Computed values

* vacancy-compensated Gd-doped Pca2₁ HfO<sub>2</sub>, Gd on 6.25% of cation sites and vacancies on 1.56% of O sites, (001) thin film, in-plane biaxial strain -2%, one Hf<sub>30</sub>Gd<sub>2</sub>O<sub>63</sub> quasirandom supercell, homogeneous ferroelectric switching with the path passing through the tetragonal polymorph: r²SCAN+rVV10 (remark: not checked against measurements) ferroelectric switching barrier 65.1 meV per formula unit, energy difference between the reversed and initial states at fixed dopant positions 27.7 meV per formula unit, spontaneous polarization P<sub>s</sub> (half the switched charge along c) 54.4 μC cm⁻²
* a free-standing (101) film of 6 cation layers cut from tetragonal (P42/nmc) Hf0.5Zr0.5O2, indexed on a 3.6 × 3.6 × 5.2 Å cell, Hf and Zr in alternate planes, bare, doped with 2 Nd for Hf and 1 O vacancy per 45 Å² cell, dopants in the outermost cation layer: one-shot HSE06 on r²SCAN+rVV10 orbitals and geometries (remark: not checked against measurements; the doped film is only metastable) Nd incorporation energy from hexagonal Nd<sub>2</sub>O<sub>3</sub> with monoclinic HfO<sub>2</sub> formed -1.155 eV per Nd
* C (Fd-3m), O on C's site next to a vacancy of C, charge +1, spin 1/2, about Cs symmetry, nucleus: C with 3 C at 1.49 to 1.51 Å, with the most spin, mean of 2 alike: HSE06 (remark: may be spin-contaminated) ¹³C isotropic hyperfine parameter a<sub>iso</sub> 203 MHz, ¹³C anisotropic hyperfine parameter b (A∥ = a + 2b) 62.2 MHz, Voronoi atomic spin population ρ 0.594 electrons, s contribution to the site's PAW-sphere spin magnetisation 0.039 electrons, net p-electron spin within the atom's projector augmented-wave sphere 0.344 electrons
* added Mg atom in a-Y<sub>2</sub>O<sub>3</sub>, charge state 0, ground-state site in each structural model, averaged over models: r2SCAN (remark: this method missed its lab check; a learned potential made the glass; charge or spin leaves the guest in some cells) NN distance around Mg 1.96 angstrom
* bare GaAs (110) substrate, C atom (bonded to 2 F and C, and to As of the surface) of intact adsorbed hexafluorobutadiene, surface coverage 0.74 nm⁻²: HSE06 ΔSCF on r²SCAN+rVV10 geometries (remark: its lab check passed, but had no case like this) C 1s BE (vs. E<sub>vac</sub> of the adsorbate-free surface, one-point calibration to experiment) 294.23 eV
* added La atom in a-MgAl<sub>2</sub>O<sub>4</sub>, in charge state +3, mean value across supercells: r²SCAN+rVV10 on r²SCAN geometries (remark: not checked against measurements; a learned potential made the glass; a lower path may be missing) barrier for 10 Å migration out of its deepest site 4.40 eV
* bare monoclinic HfO2(-111), W atom (bonded to 6 C) of intact adsorbed W(CO)6, coverage 0.76 per nm²: r²SCAN on r²SCAN+rVV10 geometries initial-state Bader charge of W (no core hole) 1.59 e, atoms-in-molecules (AIM) charge on W with the core vacancy present and its charge counted 1.31 e, change in adsorbate Bader electron population from the ground state to the core-hole state (overestimates electron transfer) 0.16
* α-cristobalite SiO2(101) with 4.9 single silanols per nm², band of the O-H stretch of OH bonded to Hf and Si (one mode per cell) at the reacting site before the step O-Hf(OMe)3* → O-HfH(OMe)2* + H2C=O (earlier: Hf(OMe)4 monomer binds at O-H and loses OMe as MeOH), 1.6 nm² cell: PBEsol (remark: not checked against measurements; rough, from few k-points) IR intensity per cell summed over both in-plane directions 190 km/mol
* the reaction Ru(CH2CHCHCH2)(PhEt)* → Ru(cyclo[C(CHCH3)CHCHCHCHCH])(CH2CHCHCH2)* + H* on Ru(0001) precovered with 7.5 O per nm², 1.59 nm² cell, PhEt: ethylbenzene: r²SCAN+rVV10//rev-vdW-DF2 (remark: the same calculation in rev-vdW-DF2 missed its lab check on clean surfaces' barriers; an adsorbate's ring lies on the surface, and has nearly left its metal; an adsorbed state may be short-lived) reaction barrier measured from the adsorbed reactant 0.34 eV
* amorphous Ga-Zn oxide (Ga:Zn = 1:1), Ga atom (bonded to 4 O; 2.45 Å from the defect) at interstitial H (charge +1; as a hydroxyl; nearest metals Ga at 2.4 Å, Zn at 2.5 Å, Ga at 2.6 Å, Zn at 3.1 Å and Zn at 3.1 Å): r2SCAN (remark: such values missed their lab check; a learned potential made the glass; includes a lasting rearrangement of the glass) ⁷¹Ga C_Q 14.2 MHz, η (EFG) 0.39
* Si dangling bond with three N back-bonds plus an added O atom near the interface between Si<sub>3</sub>N<sub>4</sub> and the polar faces of GaN, Si<sub>3</sub>N<sub>4</sub>/GaN interface #2 (N-polar, (000-1)), 1.0 Å on the amorphous Si<sub>3</sub>N<sub>4</sub> side: r2SCAN (remark: one site in one model; the site was built around H, so may be tight; a lower structure may be missing; the passivant also bonds to other atoms; not checked against measurements) defect passivation energy with a reservoir of O<sub>2</sub> molecules and a mid-gap Fermi level in GaN (negative for an exothermic reaction) -2.57 eV, passivation reaction energy (negative if exothermic) from H2O, releasing H2 (Fermi level at mid-gap of GaN) -0.09 eV
* SiH<sub>3</sub>N(CH<sub>3</sub>)<sub>2</sub>_ad on the Si termination of tetragonal MoSi<sub>2</sub>(112) already bearing Mo adatoms at an areal density of 19.4 nm⁻², lateral cell area: 1.24 nm²: rev-vdW-DF2 (remark: the surface itself rearranges; the layer rearranges into a lower form than its reference; an adsorbed state may be short-lived; it may split as it lands) q<sub>ads</sub> (Bader) -0.70 e, adsorbate-induced work function change -0.17 eV, maximum harmonic vibrational wavenumber of the adsorbate 3039 1/cm